First-principles data

| crystal | symmetry | functional | result |
|---|---|---|---|
| Lu3GaO6 | R3, No. 146 | hybrid DFT (HSE06) | theoretical electronic band gap 5.66 eV |
| KSc2InTe4 | R-3m, No. 166 | HSEsol | average volume per atom 30.6 Å^3/atom |